Computed values

Q: What does GGA-PBE give for S2WZr (#25) (-1% uniaxial strain along [010])?
A: The distance from sulfur to the furthest atom in its first coordination sphere is 2.584 angstrom and the average transverse strain is 0.356 %.

Task: estimate the r²SCAN result for Ge2STe (Cm) (at 2 GPa).
Answer: distance from sulfur to the furthest atom in its first coordination sphere 2.541 angstrom and relative change in volume ΔV/V_0 -5.957 %

Q: What does GGA-PBE give for Zn8S2Se3Te3 (Pm) (-4.5% biaxial strain in the (001) plane)?
A: The distance from sulfur to the furthest atom in its first coordination sphere is 2.397 angstrom and the strain perpendicular to the (001) plane is 2.651 %.

Q: What does GGA-PBEsol give for K2MnS2 (Ibam) (+1.6% uniaxial strain along [100])?
A: The distance from sulfur to the furthest atom in its first coordination sphere is 2.407 angstrom and the average transverse strain is -0.543 %.

Q: What does GGA-PBE give for FeS4Ta (#65) (+0.5% biaxial strain in the (001) plane)?
A: The distance from sulfur to the furthest atom in its first coordination sphere is 2.492 angstrom and the strain perpendicular to the (001) plane is -0.259 %.

Task: estimate the rev-vdW-DF2 result for Sn2Ge2SSe3 (Pm) (+1.6% biaxial strain in the (001) plane).
Answer: distance from sulfur to the furthest atom in its first coordination sphere 2.545 angstrom and strain perpendicular to the (001) plane -0.871 %

Q: What does DFT-LDA give for BaSnS2 (P21/c) (+2% biaxial strain in the (010) plane)?
A: The distance from sulfur to the furthest atom in its first coordination sphere is 2.616 angstrom and the strain perpendicular to the (010) plane is -1.215 %.

Task: estimate the GGA-PBEsol result for orthorhombic indium monosulfide.
Answer: distance from sulfur to the furthest atom in its first coordination sphere 2.574 angstrom